Simulation summary

| Formula | Space group | System | Theory | Remark | Defect formation enthalpy ΔH_f [eV] |
|---|---|---|---|---|---|
| ZrTi2VSi8 | Amm2 | neutral Si vacancy (next to 8 Si, 2 Ti, 1 V and 1 Zr), 36-atom cell, from the pure elements | r²SCAN | - | 0.76 |
| LaNi2Al3 | P6/mmm | neutral Al vacancy, relative to the pure elements, supercell of 36 atoms | GGA-PBEsol | - | 2.36 |
| NbMo2Se6 | - | neutral Nb-on-Mo antisite defect (site 2 of 2) in a sheet, relative to the pure elements, supercell of 27 atoms | r2SCAN+D3(BJ) | doubtful: it includes the strain energy of another functional's geometry | -0.58 |
| ScPtGa | P-6m2 | neutral Ga vacancy, relative to the pure elements, supercell of 36 atoms | PET-OMAD-S (machine-learned potential) | - | 2.13 |
| ordered Sr2PCl0.5Br0.5 | P2/m | neutral interstitial Li, relative to the pure elements, supercell of 32 atoms | HSE06 | doubtful: it includes the strain energy of another functional's geometry | 1.15 |
| Rh3CoNi3Al7 | P1 | neutral Ni vacancy (next to 8 Al, 2 Ni and 4 Rh), relative to the pure elements, supercell of 28 atoms | GGA-PBEsol | - | 1.03 |
| ordered Hf0.75Zr0.25S1.25Te0.75 | Pm | neutral S vacancy (site 1 of 5), relative to the pure elements, supercell of 24 atoms | BEEF-vdW | doubtful: it includes the strain energy of another functional's geometry | 4.09 |
| Y4ZnGa3 | Pmm2 | neutral Zn vacancy, 32-atom cell, from the pure elements | r²SCAN | - | 1.62 |
| Ti4AuAg | P4/mmm | neutral Ti vacancy (next to 4 Ag and 8 Ti), 24-atom cell, from the pure elements | PET-MAD-S 1.6 (machine-learned potential) | - | 2.61 |
| Sr6SeTe5 | C2/m | neutral Se-on-Te antisite (site 3 of 3), 36-atom cell, from the pure elements | optB86b-vdW | doubtful: it includes the strain energy of another functional's geometry | -0.52 |
| Ta3InB2 | P63/mmc | neutral In vacancy, relative to the pure elements, supercell of 36 atoms | r2SCAN+rVV10 | doubtful: it includes the strain energy of another functional's geometry | 3.51 |
| Zr6FeSi2 | P31m | neutral Si vacancy, relative to the pure elements, supercell of 27 atoms | r²SCAN | - | 3.57 |
| CdZnGeO4 | Cmcm | neutral Zn vacancy, relative to the pure elements, supercell of 28 atoms | r²SCAN | - | 6.52 |
| MgPdCuO4 | Imma | neutral Pd vacancy, relative to the pure elements, supercell of 28 atoms | MACE-MPA-0 (machine-learned potential) | - | 3.26 |
| WMoSSe3 | P-6m2 | neutral Se vacancy (site 3 of 3), 36-atom cell, from the pure elements | rVV10 | - | 2.62 |
| CsBiO2 | C2/c | neutral O vacancy, relative to the pure elements, supercell of 32 atoms | LDA | doubtful: it includes the strain energy of another functional's geometry | 3.09 |
| Hf3Ta2NbC6 | P-1 | neutral C self-interstitial, relative to the pure elements, supercell of 24 atoms | PET-OMAD-S (machine-learned potential) | - | 4.76 |
| LiMgBN2 | I-4m2 | neutral Mg self-interstitial, relative to the pure elements, supercell of 45 atoms | r2SCAN+rVV10 | doubtful: it includes the strain energy of another functional's geometry | 2.60 |
| PtNb2S6 | - | neutral Nb vacancy in a sheet, relative to the pure elements, supercell of 27 atoms | WC | - | 6.62 |
| Hf2ZrPd4Si4 | C2/m | neutral Si self-interstitial, relative to the pure elements, supercell of 33 atoms | OFR2 | doubtful: it includes the strain energy of another functional's geometry | 2.87 |
| Zn3GaO4 | I-42m | neutral H interstitial, 32-atom cell, from the pure elements | GGA-PBEsol | - | 0.34 |
| Sn3Ge7Si2 | P3m1 | neutral Ge-on-Sn antisite defect (next to 1 Ge and 3 Sn), relative to the pure elements, supercell of 36 atoms | HSE06 | doubtful: it includes the strain energy of another functional's geometry | -0.44 |
| InGa5AlSb7 | Cm | neutral Sb vacancy (site 5 of 7), relative to the pure elements, supercell of 42 atoms | HSE06 | doubtful: it includes the strain energy of another functional's geometry | 2.45 |
| Ca2Pt3CuAl4 | P-4m2 | neutral Al vacancy (site 1 of 3), relative to the pure elements, supercell of 30 atoms | GGA-PBEsol | doubtful: it relaxed to a cell whose proportions differ from the given one's by over 8% | 2.34 |
| ZrTa3Al2C2 | P3m1 | neutral Al self-interstitial, relative to the pure elements, supercell of 32 atoms | r2SCAN+SOC | - | 1.23 |
| ordered Ga0.625Al0.375As | P1 | neutral interstitial Li, relative to the pure elements, supercell of 32 atoms | PET-OMat-S (machine-learned potential) | - | -0.24 |
| Ca2Pd3AuAs4 | P-4m2 | neutral As vacancy (site 3 of 3), relative to the pure elements, supercell of 40 atoms | HSE06 | doubtful: it includes the strain energy of another functional's geometry | 2.20 |
| TiAu2Sn | P4/mmm | neutral Ti vacancy, 32-atom cell, from the pure elements | PET-OMat-S (machine-learned potential) | - | 0.90 |
| Au6CuInSn8 | P-3m1 | neutral Au self-interstitial, relative to the pure elements, supercell of 48 atoms | PET-OMat-S (machine-learned potential) | - | -0.67 |
| RbHg2F5 | Immm | neutral interstitial Li, relative to the pure elements, supercell of 32 atoms | r²SCAN | - | -3.16 |
| ordered Cd0.5Zn0.5S0.625Te0.375 | P3m1 | neutral Zn vacancy (next to 4 Te), relative to the pure elements, supercell of 48 atoms | r2SCAN+D3(BJ) | doubtful: it includes the strain energy of another functional's geometry | 1.97 |
| Lu5Rh3 | P63/mcm | neutral Lu vacancy (8-fold site), 32-atom supercell, Rh-rich conditions | GGA-PBEsol | - | 0.61 |